Calculated properties

Calculations on the (0001) surface of hcp Hf (space group P63/mmc) (12.5 Å film) with DFT-r2SCAN yield a DOS near EF (about ±0.2 eV) of 1.096 states/eV per atom.
Calculations on ZrIr (space group No. 63) with DFT-HSE06 (remark: doubtful: it includes the strain energy of another functional's geometry) yield a formation energy from the elements of -1.1 eV atom⁻¹.
Calculations on Hg3PI3 (space group No. 6) with DFT-HSE06 yield a computed largest energy gap near the Fermi level of 1.629 eV and a computed E_LUMO − E_HOMO of 1.629 eV.
With DFT-HSE06, we obtain for Gd2SCl4 (space group No. 15) a largest on-site spin moment of 7.008 Bohr magnetons.